| crystal | space group | system | method | remark | result |
|---|---|---|---|---|---|
| gaseous MoCpCl(CO)2 | - | name: dicarbonylchloro(cyclopentadienyl)molybdenum | binary-encounter-Bethe (BEB) theory on G0W0 levels//ωB97X-D3(BJ) | not checked against measurements; a ground state's spin is unsure | total electron ionization cross section at 50 eV 25.3 Å²; total electron ionization cross section at 70 eV 26.9 Å²; total electron ionization cross section at 100 eV 26.3 Å²; total electron ionization cross section at 200 eV 21.0 Å²; total electron ionization cross section at 500 eV 12.5 Å²; total electron ionization cross section at 1000 eV 7.59 Å² |
| reaction AlH3(N(CH3)3)* → AlH3* + N(CH3)3* on Al-terminated θ-CuAl2(001) precovered with 0.5 iPr-amd per nm² | - | 1.83 nm² cell, iPr-amd: N,N'-diisopropylacetamidinate | harmonic transition-state theory on RPBE//rev-vdW-DF2 | only an estimate, as no saddle converged; may be too fast, as any rise to the separated fragments isn't counted | log10(kf/s⁻¹) at 200 °C 5.9; log10(kf/s⁻¹) at 300 °C 7.2; log10(kf/s⁻¹) at 400 °C 8.1; log10(sr) at 300 °C, with sr the reactive sticking coefficient without blocking by the layer -3.5 |
| amorphous Ga-Zn mixed oxide with a molar Ga-to-Zn ratio of 1:1 | - | O atom (bonded to 1 Ga and 2 Zn; 3.41 Å from the defect) at interstitial H (charge +1; as a hydroxyl; nearest metals Zn at 2.2 Å, Zn at 2.5 Å, Ga at 2.7 Å, Zn at 2.7 Å and Ga at 2.8 Å) | DFT-r2SCAN | not checked against measurements; a learned potential made the glass; includes a lasting rearrangement of the glass; without the cell's charged background, about 0.2 eV higher per unit of positive charge; with the core hole its sign may differ | O 1s binding energy shift without final-state effects, relative to the O average in the defect-free film 0.10 eV; O 1s binding energy shift without final-state effects, relative to the same atom in the absence of the defect 0.16 eV |
| gaseous Ti(C5Me5) | - | name: (pentamethylcyclopentadienyl)titanium | binary-encounter-Bethe (BEB) theory on G0W0 levels//ωB97X-D3(BJ) | not checked against measurements; a ground state's spin is unsure | peak value of the total electron ionisation cross-section Q_ion 32.1 Å²; peak position of the electron-impact ionization cross section 68 eV |
| amorphous phase of InGaZnO4 (3 K/ps quench) | - | Ga atom (bonded to 4 O; 2.98 Å from the defect) at an O vacancy with one H 2.1 Å away (charge -1; as H on metal; the missing O was bonded to 2 In, 1 Ga and 1 Zn; the metals nearest to the vacant site are In at 1.3 Å, In at 2.1 Å, Ga at 2.3 Å, Zn at 2.7 Å and Ga at 3.4 Å) | DFT-r2SCAN | not checked against measurements; a learned potential made the glass; metals trap two of the electrons, and in HSE06 such forms are almost never as stable as charge +1; without the cell's charged background, about 0.2 eV higher per unit of positive charge; with the core hole its sign may differ | Ga 1s binding energy shift without final-state effects, relative to the Ga average in the defect-free film -0.11 eV; Ga 1s binding energy shift without final-state effects, relative to the same atom in the absence of the defect -0.20 eV |
| AlN | - | point defect Sb_{N}, N↑ − N↓ equivalent to 1 μB at q = +5 and 0 μB at q = +4, higher-lying local minimum at q = +4 | DFT-r2SCAN | one charge is never the lowest (negative U); the spin is unsure; an unsure charge correction | ΔQ (+5/+4) 7.65 amu^½ Å; maximum displacement of any atom between the q = +5 and q = +4 geometries 0.72 angstrom |
| amorphous In-Zn mixed oxide with a molar In-to-Zn ratio of 1:3 | - | O atom (neighbours Zn at 1.95 Å (which has 4 O), Zn at 2.01 Å (4 O), Zn at 2.02 Å (4 O), In at 2.28 Å (6 O)), undefected host, quenched structure no. 5 | r2SCAN ΔSCF | not checked against measurements; a learned potential made the glass | XPS chemical shift ΔEb of the O 1s level relative to its mean in the defect-free film -0.23 eV |
| ZnS | F-43m | Cu on Zn's site at the S core of the 30° Shockley partial, Burgers vector 1/6⟨112⟩, line along ⟨110⟩, glide plane (111), core structure: glide set, unreconstructed, one defect per 15.2 Å of line | DFT-r2SCAN | - | Cu nearest-neighbour distance at the dislocation core (q = +1) 2.26 angstrom; Löwdin charge on Cu at the dislocation core in charge state +1 0.65 e; distance from the dislocation core center to the most stable site, q = +1 2.8 angstrom; ΔV/V (Voronoi) of its most favorable site in the clean core (q = +1) -0.4 % |
| (110) surface of tungsten with a 2×1 superstructure of oxygen in threefold hollows at half-monolayer coverage | - | O atom (bonded to 3 W of the surface; one of 2 alike) of reacted RuO4 (split into O2Ru (on W) and 2 × O (on W)), surface concentration Γ = 0.88 nm⁻² | r2SCAN on r2SCAN+rVV10 geometries | other products may be lower | Q_Bader of O (ground state) -1.07 e; atoms-in-molecules (AIM) charge on O with the core vacancy present and its charge counted -0.74 e; increase in the adsorbate's Bader electron population with the core hole (an overestimate of the charge transfer) 0.69; range (max − min) of O 1s shifts over like atoms in the initial-state approximation 0.10 eV |
| Al(CH3)2Cl* → Al(CH3)2* + Cl* on the Al-terminated Al3Ta(110) surface with 8.6 CH3O/nm² preadsorbed | - | surface cell area 1.4 nm² | rev-vdW-DF2 | this method missed its lab check on clean surfaces' barriers; the layer has a lower arrangement that the search missed; the saddle has no imaginary mode on a rigid slab; the surface itself rearranges; the layer rearranges into a higher form than its reference, and a lower one may exist; it binds differently on the clean surface; the clean surface's value is doubtful | ETS(covered) − ETS(clean), both relative to the gas phase 2.50 eV |
| amorphous In-Ga-Zn-O (In:Ga:Zn = 1:2:1) | - | Zn atom (bonded to 4 O; 2.80 Å from the defect) at an O vacancy (charge +2; the missing O was bonded to 1 In and 2 Ga; nearest metals In at 2.4 Å, Ga at 2.4 Å, Zn at 2.7 Å, Zn at 2.8 Å and Zn at 3.0 Å) | DFT-r2SCAN | such values missed their lab check; a learned potential made the glass | zinc-67 quadrupolar coupling C_Q -15.2 MHz; asymmetry parameter of the nuclear quadrupole interaction 0.68 |
| hydrogen transfer to the surface (NH2* → NH* + H*) on tetragonal MoSi2(112) with Si termination and an initial Si adatom density of 16.9 nm⁻² | - | surface cell area 1.24 nm² | rev-vdW-DF2 | the layer has a lower arrangement that the search missed; the surface itself rearranges; counts from the reactant's rearranged layer | ΔE_ZPE‡ for the forward reaction -0.19 eV |
| bare Ir(111) | - | surface Ir atom (bonded to 9 Ir, and to Cl of the adsorbate; 0.1 Å above the adsorbate-free surface's top heavy atom) beside intact adsorbed SiMe2Cl2, coverage 0.98 per nm² | PBEsol ΔSCF on r2SCAN+rVV10 geometries | its lab check passed, but had no case like this; at best metastable, as a reacted form is lower | EB(Ir 4f7/2) (EF = 0, calibrated to one experimental line) 60.50 eV; EB(Ir 4f7/2) − EB(substrate Ir 4f7/2) -0.30 eV |
| GaAl7N8 | Cm | Sc on Al's site, an ordered alloy, on the 2a site with 4 N neighbours at a mean 1.90 Å | DFT-HSE06 | - | only stable charge state 0.00 e |
| MgO(111) covered with bridging OH at 13.1 per square nanometre | - | band of the Si-O stretch of O bonded to three Mg and Si (mixed with the symmetric Mg-O stretch of O bonded to three Mg and Si; one mode per cell) at the reacting site after the step O-H* + SiMe3(NMe2) → O-SiMe3* + HNMe2, cell area 0.9 nm² | r2SCAN+rVV10 | such values missed their lab check in r2SCAN+rVV10; the product may have lower forms | wave number (harmonic) 972 cm⁻¹; ω_harm (D in place of H) 945 cm⁻¹ |
| gas-phase ion-pair formation e⁻ + BMe2(OPh) → BMe2⁺ + OPh⁻ + e⁻ | - | - | r2SCAN-D4//ωB97X-D3(BJ) | not checked against measurements | minimum energy thermochemically required for the reaction at 0 K 8.67 eV |
| cubic RuSi | No. 221 | point defect Ni_{i} | PBEsol on r2SCAN geometries | not checked against measurements | solution energy of Ni relative to bulk Ni 5.57 eV |
| monoclinic ZrO2 | No. 14 | point defect C_{O}, O site type: 4 × Zr at mean 2.21 Å, spin polarization 0 μB at q = 0 and 1 μB at q = -1, metastable minimum used for q = 0 | DD-r2SCAN | one charge is never the lowest (negative U); a lower electronic state was found; one vibration describes it poorly; such values missed their lab check | Huang–Rhys factor in charge state 0, starting from the geometry of charge state -1 31; 1D effective phonon energy ħΩ, charge 0, 0/-1 CCD 48 meV; 1D effective phonon energy ħΩ, charge -1, 0/-1 CCD 39 meV |
| conversion of adsorbed AlCl3 and adsorbed NiCl2 into adsorbed AlCl4 and adsorbed NiCl on Al-terminated Ni2Al3(10-11) | - | - | r2SCAN+rVV10//rev-vdW-DF2 | this method puts whole depositions too far uphill | ΔE of reaction with adsorbates at infinite separation 0.61 eV |
| α-cristobalite SiO2(101) with 4.9 single silanols per nm² | - | S atom (in C2H7NSSb; bonded to H and Sb) of the adsorbed product of the step O-Sb(NMe2)2* + H2S → O-Sb(NMe2)(SH)* + HNMe2 (earlier: Sb(NMe2)3 binds at O-H and loses NMe2 as HNMe2), coverage 0.61 per nm² | r2SCAN ΔSCF on r2SCAN+rVV10 geometries | its lab check passed, but had no case like this; the product may have lower forms; less sure, as electrons probably drifted into a level that the hole pulls down | EB(S 2p3/2) (adsorbate-free surface E_vac = 0, calibrated to one experimental line) 168.49 eV |
| Ga vacancy near the Al2O3/In0.5Ga0.5As(001) (As-terminated) interface | - | 8.3 Å into the In0.5Ga0.5As from interface 1, the upper As-terminated (001) face of In0.5Ga0.5As against Al2O3, at a site bonded to 4 As, Fermi level at the VBM of In0.5Ga0.5As, against α-Ga | DFT-r2SCAN | one site in one model; the defect moves or rebonds away from this site; not converged with the cell's size; not checked against measurements | E_form(q = +1) 2.72 eV |
| pristine Ru(0001) | - | O atom (bonded to C and Ti) of intact adsorbed Ti(OiPr)4, surface concentration Γ = 0.63 nm⁻² | RPBE ΔSCF on r2SCAN+rVV10 geometries | not checked against measurements; a charge-transfer final state, so the main line may lie higher | core-level O 1s binding-energy shift (relative to O bonded to C and Ti in gaseous Ti(OiPr)4, after adding the adsorbate-free surface's work function) -0.06 eV |
| HfO2 | Pca21 | N on O's site next to Sc on Hf's site, charge +1, at a 3-fold site of O, C1 symmetry, local vibrational mode: the only one, mainly a stretch of O-N | DFT-r2SCAN | - | fraction of the mode's kinetic energy localized on the defect's N atom 0.54; fraction of the mode's kinetic energy on one O atom 1.41 Å from the defect N atom 0.45 |
| amorphous Ga-Zn mixed oxide with a molar Ga-to-Zn ratio of 1:2 | - | O atom (bonded to 4 Zn; 2.87 Å from the defect) at an O vacancy (charge 0; the missing O was bonded to 4 Zn; nearest metals Zn at 1.4 Å, Zn at 1.4 Å, Zn at 1.7 Å, Zn at 3.1 Å and Zn at 3.4 Å) | HSE06 on r2SCAN geometries | such values missed their lab check; a learned potential made the glass | ¹⁷O quadrupole coupling C_Q (eQV_zz/h) 1.96 MHz |